HfO2 (space group Pca21), N on O's site next to Sc on Hf's site, charge +3, spin 1/2, on the O site with 3 Hf at a mean 2.10 Å, about C1 symmetry, nucleus: O with 4 Hf at 2.12 to 2.28 Å, 2.51 Å from the atom with the most spin / PBEsol on HSE06 geometries (remark: the electron may be partly the host's own) / ¹⁷O A_iso: -3.50 MHz / A_dip(¹⁷O) (A∥ = A_iso + 2A_dip): -3.58 MHz / electric quadrupole interaction constant eQV_zz/h of O-17: -1.36 MHz / ∫(ρ↑ − ρ↓) dV over the atom's Voronoi cell: 0.022 electrons
sapphire (Al2O3), defect pair of Cu at an interstitial site and a substitutional La impurity at the Al site, charge +3, spin 1, about C1 symmetry, nucleus: O with 1 Cu at 1.92 Å and 4 Al at 1.93 to 2.14 Å, 1.92 Å from the atom with the most spin / DD-PBE0 on HSE06 geometries / ¹⁷O A_iso: -19.8 MHz / A_dip(¹⁷O) (A∥ = A_iso + 2A_dip): -14.2 MHz / ∫(ρ↑ − ρ↓) dV over the atom's Voronoi cell: 0.147 electrons